DFT results

According to r²SCAN+rVV10, a free-standing (-111) film of 3 cation layers cut from monoclinic (P21/c) HfO2 (bare) (remark: not checked against measurements; the k-mesh can miss a band edge) has an ionisation energy (mean of both faces) of 6.84 eV, an electron affinity χ (two-surface average) of 2.40 eV and a theoretical E<sub>g</sub> (counting any surface states) of 4.44 eV.

At the r²SCAN+rVV10 level, an isolated slab with 5 metal-atom layers built from bulk P21/c Hf<sub>0.5</sub>Zr<sub>0.5</sub>O<sub>2</sub> in the (-111) orientation (alternating Hf/Zr layers, coverage of 6 H<sub>2</sub>O per 44 Å² surface cell on each side) (remark: not checked against measurements; some molecules are loosely bound and turn easily; sensitive to the arrangement of H; the k-mesh can miss a band edge) shows an IP (surface with the higher vacuum level) of 5.59 eV, an IP (surface with the lower vacuum level) of 5.55 eV, an electron affinity of the surface with the higher vacuum level of 1.26 eV, a lower-vacuum-level-side electron affinity of 1.22 eV and a theoretical E<sub>g</sub> (counting any surface states) of 4.33 eV.

According to HSE06 on r²SCAN+rVV10 geometries, a free-standing (001) film of 6 cation layers cut from monoclinic (P21/c) ZrO2 (with 1 HCl taken up on each face per 27 Å² cell) (remark: not checked against measurements; sensitive to the arrangement of H; the k-mesh can miss a band edge) has an IP (surface with the higher vacuum level) of 8.02 eV, an IP (surface with the lower vacuum level) of 7.99 eV, an electron affinity of the surface with the higher vacuum level of 3.07 eV, a lower-vacuum-level-side electron affinity of 3.03 eV and a theoretical E<sub>g</sub> (counting any surface states) of 4.95 eV.